Computed values

* CrO9W2 in P-1: r²SCAN+rVV10 theoretical direct gap E_g^dir 2.41 eV
* Al2As3In2LiSe2 in I-4m2: r²SCAN+rVV10 magnetic moment 0.00 Bohr magnetons per atom